{"formula": "β-Si3N4(0001) (6.0 NH2/nm², 6.0 NH/nm²)", "case": "adsorbed product of the step N-H* + Si2H6 → N-SiH3* + SiH4, surface coverage 0.67 nm⁻²", "xc": "r²SCAN on r²SCAN+rVV10 geometries", "remark": "the product may have lower forms", "shift of the vacuum level by the adsorbate (relative to the adsorbate-free surface) [eV]": 0.30}
{"formula": "hexagonal GaN", "case": "v_N-v_Ga, charge +3, spin 3/2, about Cs symmetry, nucleus: Ga with 4 N at 1.93 to 1.95 Å, 1.93 Å from the atom with the most spin, mean of 2 alike", "xc": "DD-PBE0 on HSE06 geometries", "remark": "a state with opposed spins is lower; the ground state is unsure; the isotropic part lacks core polarization", "isotropic ⁶⁹Ga hyperfine coupling a [MHz]": -36.3, "axial ⁶⁹Ga hyperfine coupling b (A∥ = a + 2b) [MHz]": -0.52}
{"formula": "gas-phase ion-pair formation e⁻ + MoCl3(PMe3) → MoCl3⁻ + PMe3⁺ + e⁻", "xc": "B2GP-PLYP-D3(BJ)//ωB97X-D3(BJ)", "remark": "not checked against measurements; a ground state's spin is unsure", "thermochemical threshold energy at 0 K [eV]": 6.90}
{"formula": "the gas-phase reaction Ru(tmm)(CO)2 + Si(OOH)(OSiH3)3 → RuH(OOSi(OSiH3)3)(tmm)(CO)2", "case": "second reactant: a molecular model of a hydroperoxide; surface modeled: silica; tmm: trimethylenemethane", "xc": "PW6B95-D3(BJ)//ωB97X-D3(BJ)", "remark": "not checked against measurements; the pair has a much lower bound form, so the molecule may stay on the site instead; a species has a lower, rearranged form", "reaction enthalpy at 298 K [kJ/mol]": 17.3}
{"formula": "protonation of adsorbed acac by HCOOH* to form Hacac* and HCOO* on Ru(10-11)", "case": "Hacac: acetylacetone (enol), acac: acetylacetonate", "xc": "RPBE//rev-vdW-DF2", "remark": "not checked against measurements", "reaction energy (each species adsorbed separately) [eV]": -0.60}
{"formula": "Sn on Hf's site in free-standing monolayer 1T-HfS2", "xc": "r²SCAN+rVV10", "remark": "such values missed their lab check", "transition level above valence band (0/-1) [eV]": 1.48, "transition level below conduction band (0/-1) [eV]": 0.14, "transition level relative to the vacuum level (0/-1) [eV]": -5.22, "transition level above valence band (-1/-2) [eV]": 1.90, "transition level below conduction band (-1/-2) [eV]": -0.28, "transition level relative to the vacuum level (-1/-2) [eV]": -4.80}
{"formula": "amorphous InGaZnO4", "case": "O atom (bonded to 1 In, 1 Ga and 2 Zn at 1.88 to 2.35 Å), defect-free, quenched sample 7", "xc": "LAK on r²SCAN geometries", "remark": "such values missed their lab check; a learned potential made the glass", "quadrupole coupling C_Q of ¹⁷O [MHz]": 1.56}
{"formula": "gas-phase ion-pair dissociation e⁻ + SO(OH)2 → SO2(OH)⁺ + H⁻ + e⁻", "case": "parent molecule: sulfurous acid", "xc": "PBE0-D3(BJ)//ωB97X-D3(BJ)", "remark": "not checked against measurements", "thermochemical threshold energy at 0 K [eV]": 12.60}
{"formula": "NiSi", "sg": "Pnma", "case": "unsupported Ø 0.57 nm nanowire with [001] axial orientation, made, 12 atoms per unit cell, composition Ni6Si6", "xc": "PBEsol on rescaled r²SCAN geometries", "remark": "partly reconstructed from the ideal cut; functionals differ widely on its moments; its moments gain little, and may vanish with more k-points", "largest atomic magnetic moment [μB]": 0.00}
{"formula": "gaseous MoOI2⁻", "case": "doublet, anion of: diiodooxomolybdenum", "xc": "ωB97M-V//ωB97X-D3(BJ)", "electronic energy of the quartet relative to the doublet [eV]": 0.24}
{"formula": "OH⁻ attack on a VO(OH)2-OVO(OH)2 cluster representing V2O5 with V–O bond rupture in aqueous medium", "case": "3 additional explicit water molecules, 1 M etchant, hydrolysis", "xc": "ωB97M-V/SMD//B3LYP-D4", "remark": "this method missed its lab check; includes the metal's uptake of water; the metal may hold too few waters; forms with a further bridge, which can be much lower, were left out", "electronic energy of the reactant complex relative to the separated reactants [kJ/mol]": -160.1, "electronic energy of the transition state relative to the separated reactants (V-O breaks) [kJ/mol]": -108.9, "electronic energy of the product complex relative to the separated reactants [kJ/mol]": -125.2}
{"formula": "o-HfO2", "sg": "Pca2_1", "case": "Ti_Hf, net spin moment: 0 μB for charge 0, 1 μB for charge -1", "xc": "DFT (r2SCAN)", "remark": "such barriers missed their lab check, and real ones can be far lower", "classical capture barrier from the configuration-coordinate curves (electron capture at charge 0) [eV]": 0.15, "Marcus capture barrier (electron capture at charge 0) [eV]": 0.13, "classical capture barrier from the configuration-coordinate curves (hole capture at charge -1) [eV]": 1.82, "Marcus capture barrier (hole capture at charge -1) [eV]": 1.45}
{"formula": "CdCl2-type CoCl2", "sg": "R-3m", "xc": "rev-vdW-DF2", "remark": "not checked against measurements; open d shells are described poorly without a U", "formation energy [eV per atom]": -0.7, "measured": "formation enthalpy -325.5 kJ/mol (hexagonal, 298 K)"}
{"formula": "Cu2O(100) with 5.6 bridging OH/nm² (model of native copper oxide)", "case": "reaction HfCl4 → HfCl3* + Cl* at a full inhibitor layer of ethanol (bound by EtOH + OH* → C2H5O* + H2O; 5.6 per nm²), less one molecule per cell,, 1.43 nm² surface unit cell, gas-phase pressure of 10 Pa", "xc": "transition-state theory on HSE06-D3(BJ)//r²SCAN+rVV10", "remark": "not checked against measurements; a higher saddle may lie on the way; with estimated vibrations", "Arrhenius activation energy of the reaction from the adsorbed state (250 °C) [eV]": 0.31, "log10 of the rate constant of the reaction from the adsorbed state in s⁻¹ (250 °C)": 9.9, "log10 of the forward rate per site in s⁻¹, ignoring the reverse reaction (250 °C)": 4.1}
{"formula": "the reaction TiCl4(g) + 4 SiH4(g) → TiSi2(s) + 2 SiCl2(g) + 8 H2(g)", "xc": "rev-vdW-DF2", "remark": "this method missed its lab check, putting depositions too far uphill", "electronic reaction energy [eV]": 2.32, "reaction free energy with each gas at 1 bar (200 °C) [eV]": -0.75, "reaction free energy with each gas at 1 bar (300 °C) [eV]": -1.33, "reaction free energy with each gas at 1 bar (400 °C) [eV]": -1.92}
{"formula": "the gas-phase dissociative electron attachment e⁻ + Y(SiH3)3 → Y(SiH3)2⁻ + SiH3", "xc": "PBE0-D3(BJ)//ωB97X-D3(BJ)", "remark": "not checked against measurements", "thermochemical threshold energy at 0 K [eV]": 0.95}